## amorphous HfO2 surface with an OH density of 6.7 nm⁻², reaction O-H* + acetone → O-(acetone·H)*, 1.19 nm² supercell
rev-vdW-DF2//r2SCAN+rVV10 results
remark: r2SCAN+rVV10 missed its lab check on barriers; a lower path may exist; one patch of a glass that a learned potential made
E_a from the adsorbed state: 0.83 eV
saddle-point energy relative to the isolated reactants: -0.06 eV